Simulation summary

HfNb₂C₃ [P3̄m1], substitutional Mo on the Nb site, substitution level 1/8 / r2SCAN+SOC / mean density of states in a window of roughly ±0.4 eV centred on E_F: 0.279 states/eV per atom
CoSbTe [P2₁/c] / OFR2 (remark: doubtful: the average over energy may be far from the value at the Fermi level itself, and can even change the other way) / mean density of states in a window of roughly ±0.4 eV centred on E_F: 0.319 states/eV per atom
MgPt₂Ni [P4/mmm], neutral Mg-site vacancy, supercell size: 32 atoms / DFT (r2SCAN) / mean density of states in a window of roughly ±0.4 eV centred on E_F: 0.674 states/eV per atom / spin polarization near the Fermi level: -37.58 % / largest single-site spin moment (m_max): 0.928 μ_B
Be2Nb3 [P4/mbm], Mn substituting for Nb (12-fold site), 1 in 18 / DFT (r2SCAN) / mean density of states in a window of roughly ±0.4 eV centred on E_F: 0.810 states/eV per atom
MnGa₆ [Cmcm], substitutional Zn on the Ga site (site 2 of 3), substitution level 1/24 / DFT (PBEsol) / mean density of states in a window of roughly ±0.4 eV centred on E_F: 0.336 states/eV per atom
LaRhSi₂ [P2₁/m], neutral Si-site vacancy (6-fold site), supercell size: 32 atoms / r2SCAN+rVV10 / mean density of states in a window of roughly ±0.4 eV centred on E_F: 0.446 states/eV per atom
WCr4 [I4/m], neutral O interstitial, 25-atom cell / r2SCAN-L / mean density of states in a window of roughly ±0.4 eV centred on E_F: 0.858 states/eV per atom
Zr2MnZn [P4/mmm] / MS-PBEl / mean density of states in a window of roughly ±0.4 eV centred on E_F: 0.746 states/eV per atom
Sr₂AuIn₃ [Cm], substitutional Tl on the In site (site 3 of 3), substitution level 1/12 / optB88-vdW / mean density of states in a window of roughly ±0.4 eV centred on E_F: 0.468 states/eV per atom
RhIn₅ [I4/mcm], neutral In-site vacancy (9-fold site), supercell size: 24 atoms / r2SCAN+SOC / mean density of states in a window of roughly ±0.4 eV centred on E_F: 0.361 states/eV per atom
VRh3 [Pm-3m], La substituting for V, 1 in 8 / WC / mean density of states in a window of roughly ±0.4 eV centred on E_F: 0.784 states/eV per atom
W₅Si₃ [C2/c], substitutional Ag on the W site (15-fold site), substitution level 1/20 / BEEF-vdW / mean density of states in a window of roughly ±0.4 eV centred on E_F: 0.557 states/eV per atom
Ba₄CaAl₅Sn [P6̄m2] / r2SCAN+rVV10 (remark: doubtful) / mean density of states in a window of roughly ±0.4 eV centred on E_F: 0.304 states/eV per atom
Ti₃Ta₂Al₂C₃ [R3m], substitutional Hg on the Al site (next to 6 Al, 3 Ta and 3 Ti), substitution level 1/8 / HISS / mean density of states in a window of roughly ±0.4 eV centred on E_F: 0.247 states/eV per atom
Y₅ZrSb₆ [C2/m] / WC / mean density of states in a window of roughly ±0.4 eV centred on E_F: 0.304 states/eV per atom
MnPd2Ga [P4/mmm], neutral Pd-on-Mn antisite, 32-atom cell / DFT (r2SCAN) / mean density of states in a window of roughly ±0.4 eV centred on E_F: 0.381 states/eV per atom / spin polarization near the Fermi level: -32.03 % / net spin magnetization integrated over the cell: 31.62 μ_B / largest single-site spin moment (m_max): 4.264 μ_B
WPt5 [R32], neutral W-on-Pt antisite (next to 9 Pt and 3 W), 24-atom cell / SCAN / mean density of states in a window of roughly ±0.4 eV centred on E_F: 0.863 states/eV per atom
Ti₂PSb [P6₃/mmc], substitutional Cd on the Sb site, 25% Cd-doped / DFT (r2SCAN) / mean density of states in a window of roughly ±0.4 eV centred on E_F: 0.561 states/eV per atom
La₄Si₃ [I4̄3d], substitutional Ca on the La site, 6.25% Ca-doped / DFT (r2SCAN) (remark: doubtful) / mean density of states in a window of roughly ±0.4 eV centred on E_F: 0.559 states/eV per atom
HfPt4Se10 [P-3m1], neutral Se vacancy (site 2 of 5), 45-atom cell / optB88-vdW / mean density of states in a window of roughly ±0.4 eV centred on E_F: 0.229 states/eV per atom
Pt₅Pd [P4/mmm] / hybrid DFT (HSE06) / mean density of states in a window of roughly ±0.4 eV centred on E_F: 1.235 states/eV per atom
La₆As₃TeSe₂ [P1̄] / DFT (PBEsol) / mean density of states in a window of roughly ±0.4 eV centred on E_F: 0.414 states/eV per atom
Nb₂WMoSi₈ [Cmm2], neutral W antisite on the Si site (next to 1 Mo, 4 Nb and 5 Si), supercell size: 36 atoms / hybrid DFT (HSE06) / mean density of states in a window of roughly ±0.4 eV centred on E_F: 0.225 states/eV per atom
CrRhNi₂ [P4/mmm] / DFT (PBEsol) / mean density of states in a window of roughly ±0.4 eV centred on E_F: 1.224 states/eV per atom / spin polarization near the Fermi level: 48.90 % / largest single-site spin moment (m_max): 1.798 μ_B